First-principles data

bare Cu(111) surface, C atom (bonded to 2 H, C and S; one of 2 alike) of intact adsorbed Et2S, coverage 1.14 per nm²; r2SCAN+rVV10; bond length C-H 1.09 Å; bond length C-C 1.51 Å; bond length C-S 1.83 Å; height above the adsorbate-free surface's top heavy atom 3.1 Å
the reaction H2* → 2 H* on Al-terminated γ-TiAl(110) precovered with 7.3 I per nm², 1.37 nm² cell; harmonic transition-state theory on RPBE//rev-vdW-DF2 (remark: the surface itself rearranges; counts from the reactant's rearranged layer; the search may have missed a lower arrangement of the layer; may include a further rebuilding of the surface; the saddle is mainly another motion than the bond's breaking); log10 of the reaction probability per collision from the gas (300 °C, if the layer doesn't block it) -11.0
(-111)-oriented monoclinic ZrO2 after surface hydroxylation (4.5 × 10¹⁴ OH/cm² in bridging sites), surface O atom (bonded to 3 Zr, and to Hf of the adsorbate; 1.1 Å below the adsorbate-free surface's top heavy atom; one of 2 alike) beside the adsorbed product of the step O-H* + O-Hf(NMe2)3* → (O)2Hf(NMe2)2* + HNMe2 (earlier: Hf(NMe2)4 binds at O-H and loses NMe2 as HNMe2), coverage 0.75 per nm²; PBEsol ΔSCF on r2SCAN+rVV10 geometries (remark: its lab check passed, but had no case like this; the product may have lower forms); core-level O 1s binding energy (from the vacuum level of the adsorbate-free surface, calibrated to one measured line) 534.45 eV; core-level O 1s binding-energy shift (relative to the substrate's own line) -0.38 eV
SiO2/strained-Si0.75Ge0.25(001) (in-plane lattice constant of Si), Si atom (bonded to 3 Si at 2.32 to 2.37 Å and 1 Ge at 2.41 Å; 3.9 Å from the defect's centre; 6.3 Å into the Si0.75Ge0.25 from the interface) at a Ge vacancy (charge -2; 6.3 Å into the Si0.75Ge0.25 from the interface) in a stack; HSE06 ΔSCF (remark: atoms' shifts narrowly missed their lab check; one small model of the interface; the alloy is an ordered stand-in; the frozen core made Si's shifts 12% too large in test molecules); core-level Si 2p binding-energy shift (relative to the mean line inside the Si0.75Ge0.25 without the defect) -0.86 eV
cubic C [No. 227], sulfur–oxygen defect pair (S(C)–O(C)), charge +1, spin 1/2, about Cs symmetry, nucleus: C with 4 C at 1.50 to 1.56 Å, 1.5 Å from the atom with the most spin; PBEsol on HSE06 geometries; isotropic ¹³C hyperfine coupling a -9.28 MHz; axial ¹³C hyperfine coupling b (A∥ = a + 2b) 0.98 MHz; net spin on the atom (in its Voronoi cell) -0.001 electrons
amorphous GaZnO_x (Ga/Zn = 1/2), O atom (neighbours Ga at 1.87 Å (which has 4 O), Ga at 1.91 Å (4 O), Zn at 2.00 Å (4 O), Zn at 2.38 Å (5 O)), defect-free, quenched sample 2, 1 eV broadening, energy scale calibrated to ZnO's measured peak; r2SCAN with half a core hole (remark: not checked against measurements; a learned potential made the glass); peak cross-section of the O K-edge absorption (1st of 3 peaks) 1.20 Mb; peak cross-section of the O K-edge absorption (2nd of 3 peaks) 1.25 Mb; peak cross-section of the O K-edge absorption (3rd of 3 peaks) 0.84 Mb
amorphous In-Ga-Zn oxide (In:Ga:Zn = 1:3:2), O atom (bonded to 2 In and 1 Ga; 2.73 Å from the defect) at an O vacancy (charge 0; the missing O was bonded to 2 In and 1 Ga; nearest metals In at 1.3 Å, In at 1.8 Å, Ga at 2.9 Å, Zn at 3.3 Å and Zn at 3.5 Å); DFT (r2SCAN) (remark: not checked against measurements; a learned potential made the glass; with the core hole its sign may differ); initial-state O 1s binding-energy shift (relative to its element's mean in the defect-free film) -0.17 eV; initial-state O 1s binding-energy shift (relative to the same atom without the defect) 0.41 eV
CHCCH2O* → CHCCHO* + H* on Co(0001); rev-vdW-DF2 (remark: this method missed its lab check); activation barrier from the adsorbed reactant 0.59 eV